First-principles data

Task: estimate the r²SCAN ΔSCF result for an oxygen substitutional on nitrogen adjacent to an aluminum substitutional on gallium (O_N–Al_Ga) in wurtzite GaN (charge +1, atom: O with 1 Al at 1.90 Å and 3 Ga at 2.06 to 2.08 Å, part of the defect) (remark: such values missed their lab check).
Answer: O 1s BE shift referenced to the oxygen-on-nitrogen defect with charge +1 0.13 eV, O 1s initial-state CLS vs. O_N (q = +1) -0.01 eV and core-hole screening contribution to the O 1s binding-energy shift with respect to substitutional O_N with charge +1 0.14 eV